Calculated properties

According to r²SCAN+rVV10, monoclinic O15 P5 Sb1 (space group P2$_{1}$/m, #11) has an electron mass within layers of 0.60 m_e, an electron density of states mass of 1.4 m_e, an effective density of conduction states at 300 K of 4.1e+19 per cm³, a distance to the next conduction band of 0.37 eV, a hole density of states mass of 24 m_e and an effective density of valence states at 300 K of 2.9e+21 per cm³.

According to r²SCAN+rVV10, triclinic O13 Te5 Y2 (space group P-1, #2) has an electron mass within layers of 1.5 m_e, an electron density of states mass of 1.4 m_e, an effective density of conduction states at 300 K of 4e+19 per cm³, a distance to the next conduction band of 0.16 eV, a hole mass of 2.6 m_e and a hole mass within layers of 3.2 m_e.

At the r²SCAN+rVV10 level, triclinic I2 La2 O4 Si1 (space group P-1, #2) shows an electron mass within layers of 9.7 m_e, an electron density of states mass of 7.3 m_e, an effective density of conduction states at 300 K of 5e+20 per cm³, a distance to the next conduction band of 0.00 eV, a hole mass of 2.0 m_e and a hole mass within layers of 1.4 m_e.

According to r²SCAN+rVV10, AuPSe (space group Pca21) has an electron mass within layers of 0.28 m_e, an electron density of states mass of 0.57 m_e, an effective density of conduction states at 300 K of 1.1e+19 per cm³, a distance to the next conduction band of 0.24 eV, a hole mass of 0.52 m_e and a hole mass within layers of 0.70 m_e.

At the r²SCAN+rVV10 level, monoclinic Nd[B(OH)$_{4}$](SO$_{4}$)·2H$_{2}$O (space group P2$_{1}$/m, #11) shows an electron mass within layers of 0.57 m_e, an electron density of states mass of 0.54 m_e, an effective density of conduction states at 300 K of 1e+19 per cm³, a distance to the next conduction band of 0.53 eV, a hole mass of 16 m_e and a hole mass within layers of 14 m_e.

According to r²SCAN+rVV10, monoclinic As2 O3 (space group P2$_{1}$, #4) has an electron mass within layers of 1.5 m_e, an electron density of states mass of 3.0 m_e, an effective density of conduction states at 300 K of 1.3e+20 per cm³, a distance to the next conduction band of 0.15 eV, a hole mass of 1.8 m_e and a hole mass within layers of 1.4 m_e.

At the r²SCAN+rVV10 level, orthorhombic Pd2 S3 (space group Cmcm, #63) shows an electron mass within layers of 0.72 m_e, an electron density of states mass of 2.5 m_e, an effective density of conduction states at 300 K of 1e+20 per cm³, a distance to the next conduction band of 0.00 eV, a hole mass of 0.48 m_e and a hole mass within layers of 0.34 m_e.

According to r²SCAN+U+rVV10, alpha-MoCl$_{3}$ (space group C2/m, #12) has an electron mass within layers of 7.7 m_e, an electron density of states mass of 14 m_e, an effective density of conduction states at 300 K of 1.3e+21 per cm³, a distance to the next conduction band of its spin of 0.01 eV, a hole mass of 3.1 m_e and a hole mass within layers of 3.7 m_e.

At the r²SCAN+rVV10 level, monoclinic Ag1 Br1 H3 N1 (space group P2$_{1}$/m, #11) shows an electron mass within layers of 0.46 m_e, an electron density of states mass of 0.43 m_e, an effective density of conduction states at 300 K of 7e+18 per cm³, a distance to the next conduction band of 2.04 eV, a hole mass of 2.0 m_e and a hole mass within layers of 2.2 m_e.

At the r²SCAN+rVV10 level, monoclinic C$_{5}$H$_{10}$Ag$_{2}$N$_{4}$S$_{2}$ (space group P2/c, #13) shows an electron mass within layers of 1.5 m_e, an electron density of states mass of 2.1 m_e, an effective density of conduction states at 300 K of 7.9e+19 per cm³, a distance to the next conduction band of 0.05 eV, a hole mass of 3.4 m_e and a hole mass within layers of 2.6 m_e.

At the r²SCAN+rVV10 level, monoclinic C$_{3}$H$_{5}$LiO$_{4}$ (space group P2$_{1}$/c, #14) shows an electron mass within layers of 11 m_e, an electron density of states mass of 9.3 m_e, an effective density of conduction states at 300 K of 7.1e+20 per cm³, a distance to the next conduction band of 0.00 eV, a hole mass of 4.4 m_e and a hole mass within layers of 8.0 m_e.

According to r²SCAN+U, triclinic Br1 I6 U2 (space group P1, #1) has an electron mass within layers of 3.4 m_e, an electron density of states mass of 2.3 m_e, an effective density of conduction states at 300 K of 8.9e+19 per cm³, a distance to the next conduction band of its spin of 1.18 eV, a distance to the conduction bottom of the other spin of 1.98 eV and a hole mass of 18 m_e.